Computed values

At the r²SCAN+rVV10 level, initially bare Ir(111), after adsorbing 11.8 O per nm² (0.76 nm² cell) (remark: a rebuilt layer, which a real surface needn't reach) shows an average Bader atomic charge before the modification, for lifted surface Ir bonded to 4 of the added O of -0.07 e, a mean Bader charge after the modification, lifted surface Ir bonded to 4 O of the added atoms of 1.35 e, a mean Ir–Ir back-bond length before modification (intact bonds, lifted surface Ir bonded to 4 added O) of 2.711 Å and an average length of the intact Ir–Ir back bonds after surface modification, for a lifted surface Ir bonded to 4 added O of 2.918 Å.

At the r²SCAN+rVV10 level, C54-type TiSi2(001), clean and reconstructed, after F adsorption at 7.7 nm⁻² (1.57 nm² surface cell) (remark: a rebuilt layer, which a real surface needn't reach) shows a mean Bader charge before modification of surface Ti bonded to 1 F of the added atoms of 1.25 e, a mean net atomic charge (Bader) after modification, surface Ti with 1 added F neighbours of 1.35 e, an avg. length of intact Ti–Si/Ti–Ti back bonds, before modification, surface Ti binding 1 added F of 2.653 Å and a mean interatomic distance along the retained back-bonds between surface Ti bound to 1 newly introduced F and its Si and Ti neighbours, following modification of 2.694 Å.